Simulation summary

* RuAl (ruthenium aluminide) [No. 221], in biaxial tension in (100), equal strains in the plane, free along its normal: r2SCAN meta-GGA (remark: run without spin, though a magnetic state lies lower at the highest stress) stiffness of the softest long-wavelength acoustic mode at 8% biaxial strain 57.0 GPa, stiffness of the softest long-wavelength acoustic mode at 10% biaxial strain 48.6 GPa
* dissociation of adsorbed Ni(CO)3 into adsorbed Ni(CO)2 and CO on the Si-terminated NiSi2(111) surface: r2SCAN+rVV10//rev-vdW-DF2 (remark: this method puts whole depositions too far uphill) ΔE of reaction with adsorbates at infinite separation 0.37 eV
* fluorine-covered α-cristobalite SiO2(101) at 4.9 F atoms/nm², etch step (*O)3SiF + COF2(g) → (*O)2SiF2 + *OCOF (COF2 breaking the Si-O back bond), 1.63 nm² cell: HSE06-D3(BJ)//r2SCAN+rVV10 with a ωB97M-V cluster correction (remark: not checked against measurements) E_ads of the reactant (negative if bound) -0.25 eV, product energy relative to the separated reactants 0.30 eV
* precursor complex for the gas-phase NbBr5 + SiH2 → Nb(SiH2Br)Br4 insertion, singlet: PBE0-D3(BJ)//ωB97X-D3(BJ) (remark: not checked against measurements) H(298 K) − ΣH(free reactants, 298 K) -136.1 kJ mol⁻¹
* interstitial Si inside the layer in free-standing monolayer 2H-WSe2: HSE06 hybrid DFT (remark: the carrier is lower when delocalised; the same atoms are lower as another defect; such values missed their lab check) (0/-) charge transition level above the VBM 2.42 eV, (0/-) charge transition level below the CBM -0.34 eV, ε(0/-1) vs. vacuum -3.06 eV
* indium-doped germanium (Fd-3m) with a substitutional dopant concentration of 2.0×10²⁰ cm⁻³ (0.463 at.%), periodic array of neutral dopants, at the undoped r2SCAN lattice: r2SCAN meta-GGA average relative lattice constant change expected on relaxing the supercell 0.073 %, linear lattice dilation per unit dopant density 3.61 Å3
* inward hopping of N at the Pt (111) facet, the most weakly bound atom of an adsorbed layer of 4.2 N atoms/nm² (2 per cell), with the others left on the surface, from its most stable site on the surface to that up to 2.15 Å deep: BEEF-vdW on rescaled rev-vdW-DF2 geometries (remark: not checked against measurements; metastable, as a structure with two adatoms bonded lies lower) ZPE-uncorrected overall barrier 0.88 eV
* isolated neutral C–Zr atom pair, lowest electronic state found, relative to the separate atoms: scalar-relativistic PBE0 (remark: not checked against measurements) energy relative to the separated atoms at R = 0.125 Å 11118.0 eV, energy relative to the separated atoms at R = 0.15 Å 8022.3 eV, energy relative to the separated atoms at R = 0.2 Å 4681.2 eV, energy relative to the separated atoms at R = 0.25 Å 3035.8 eV, energy relative to the separated atoms at R = 0.3 Å 2032.6 eV, energy relative to the separated atoms at R = 0.35 Å 1392.1 eV
* amorphous-phase InGaZnO4, O atom (bonded to 2 Ga and 1 Zn; to 2 Ga and 2 Zn without the defect; 3.64 Å from the defect) at interstitial H (charge +1; as a hydroxyl; nearest metals Ga at 2.4 Å, Zn at 2.4 Å, Zn at 2.5 Å, Zn at 2.8 Å and Ga at 2.9 Å): r2SCAN meta-GGA (remark: not checked against measurements; a learned potential made the glass; without the cell's charged background, about 0.2 eV higher per unit of positive charge; with the core hole its sign may differ) initial-state chemical shift of the O 1s binding energy from its mean in the defect-free film 0.11 eV, initial-state contribution to the O 1s binding energy shift, referenced to the same atom with no defect present -0.14 eV
* amorphous phase of In-Ga-Zn-O with 3:1:2 cation stoichiometry, O atom (bonded to 3 In and 1 Zn; 1.91 Å from the defect) at interstitial H (charge -1; as a hydroxyl; nearest metals In at 2.3 Å, In at 2.4 Å, In at 2.4 Å, In at 2.8 Å and In at 2.9 Å): r2SCAN meta-GGA (remark: not checked against measurements; a learned potential made the glass; it may ionize in a larger cell; metals trap two of the electrons, and in HSE06 such forms are almost never as stable as charge +1; without the cell's charged background, about 0.2 eV higher per unit of positive charge; with the core hole its sign may differ) initial-state chemical shift of the O 1s binding energy from its mean in the defect-free film -0.18 eV, initial-state contribution to the O 1s binding energy shift, referenced to the same atom with no defect present 0.09 eV
* vitreous HfO2, reaction Hf-O + H2O → Hf-OH + H-O of one molecule with one Hf-O bond, at one 2.2 Å bond picked as typical, with the attacked Hf bonded to 6 O, and the leaving O to 4 Hf at angles of 99°, 102° and 105° to the bond: r2SCAN+rVV10 (remark: a learned potential made the glass; other bonds change too) zero-point correction ΔE_ZPE for the intact molecule adjacent to the bond before reaction (vs. isolated molecule and pristine glass) 0.12 eV
* gas-phase dissociative electron attachment e⁻ + SiCl(OMe) → SiCl⁻ + OCH3: ωB97M-V//ωB97X-D3(BJ) (remark: not checked against measurements) thermochemical threshold at 0 K 3.71 eV
* amorphous SiO2 network averaging 1/6 OH group per Si atom (model stoichiometry Si36O75H6), reaction Si-O + HCl → Si-Cl + H-O of one molecule with one Si-O bond, at the bond with the lowest transition state found: PBE0-D3(BJ) on r2SCAN+rVV10 geometries (remark: barely checked against measurements; the glass is a bond-switching model; probably about 0.2 eV too low, to judge by coupled cluster on molecules; a higher saddle may lie on the way) activation barrier ΔE‡ referenced to the molecule's most stable precursor state at the bond 1.11 eV
* tetragonal (P42/nmc) HfO2 with In on 6.25% of the cation sites and compensating vacancies on 1.56% of the O sites, clamped to the polar phase's (001) plane at 0% biaxial strain, in its own lowest orientation, one quasi-random Hf30In2O63 cell: r2SCAN+rVV10 (remark: the tetragonal cell is distorted, and is tetragonal only on average) average Bader charge of In 1.99 e, average Bader charge of Hf 2.73 e, average Bader charge of O -1.36 e
* wurtzite Al0.67Sc0.33N with Ca on 2.08% of the cation sites and Hf on 2.08% of the cation sites, stress-free, one quasi-random Al30Sc16HfCaN48 cell, uniform polarization reversal through the layered hexagonal structure: r2SCAN+rVV10 (remark: not checked against measurements) ΔEsw (switching barrier) 76.3 meV per formula unit, reaction energy of polarization switching, E_final − E_initial, without dopant rearrangement 7.6 meV per formula unit, spontaneous polarization Ps (half the switched charge along c) 106.6 μC/cm2
* ScSi (scandium monosilicide) [No. 63], nitrogen interstitial: LAK + defect scattering theory (remark: not checked against measurements) direction-averaged residual resistivity per atomic percent in the dilute limit 31.2 μΩ cm per at.%
* otherwise H-covered Si(001)-2×1, reaction AsH2* + H* → AsH* + H2(g) (elimination from an adsorbed fragment; the group's H leaves with the other site's H) at neighbouring atoms of two dimers in one row (Si-AsH2 and Si-H), 2.36 nm² cell: HSE06-D3(BJ)//r2SCAN+rVV10 (remark: not checked against measurements; its electronic state is in doubt; the path's product lies well above the lowest) energy change of reaction, final state = separated products 2.11 eV, E_des (product) 0.06 eV
* amorphous phase of In-Ga-Zn-O with 1:3:2 cation stoichiometry, O atom (bonded to 1 Ga and 2 Zn; 3.77 Å from the defect) at an O vacancy holding two H (charge +2; as one H on metal and a hydroxyl; the missing O was bonded to 2 Ga and 1 Zn; nearest metals Ga at 1.9 Å, Ga at 2.0 Å, Zn at 2.9 Å, Ga at 3.3 Å and Ga at 3.3 Å): r2SCAN meta-GGA (remark: such values missed their lab check; a learned potential made the glass) NQCC C_Q for ¹⁷O 5.15 MHz, electric-field-gradient (EFG) asymmetry η 0.43
* gadolinium- and titanium-doped Pca2_1 HfO2 with the two dopants on 6.25% and 3.12% of the cation sites respectively and 1.56% of the O sites vacant for charge compensation, stress-free, one quasi-random Hf29Gd2TiO63 cell: DFT-LDA (remark: not checked against measurements) bulk modulus (Voigt–Reuss–Hill average) 231 GPa, Hill average of the shear modulus, μH 107 GPa
* adlayer of NH on Si-terminated PtSi(011) (axes b < a < c), 1.58 nm² cell: rev-vdW-DF2 (remark: not checked against measurements; the surface itself rearranges; lies above a mixture of thinner and denser layers in rev-vdW-DF2; may be far too high, as forms that rebuild the surface were set aside) ΔEf per adsorbate at 2.5 nm^-2 vs. NH3(g) and H2(g), mean 0.39 eV
* a free-standing (101) film of 4 cation layers cut from tetragonal (P42/nmc) ZrO2, indexed on a 3.6 × 3.6 × 5.2 Å cell, bare: HSE06 on r2SCAN+rVV10 geometries (remark: this method missed its lab check; the k-mesh can miss a band edge) ionisation energy from the bulk band edge (mean of both faces) 8.27 eV
* the gas-phase dissociative electron attachment e⁻ + GeCl2I2 → GeCl2I⁻ + I: ωB97M-V//ωB97X-D3(BJ) (remark: not checked against measurements) thermochemical threshold at 0 K -1.52 eV
* the gas-phase dissociative electron attachment e⁻ + SiH3(CH2SiMe3) → SiH2(CH2SiMe3)⁻ + H: r2SCAN-D4//ωB97X-D3(BJ) (remark: not checked against measurements) thermochemical threshold at 0 K 2.55 eV
* the reaction CH3C(CH2)C(CH2)CH2* → CH3C(CH)C(CH2)CH2* + H* on Ru(10-15): harmonic transition-state theory on rev-vdW-DF2 (remark: this method missed its lab check on barriers) 200 °C forward rate constant, log10(k/s⁻¹) 7.7, 300 °C forward rate constant, log10(k/s⁻¹) 8.7, 400 °C forward rate constant, log10(k/s⁻¹) 9.3, base-10 logarithm of the per-site reverse rate constant in s⁻¹ at 300 °C and unit coverages 6.1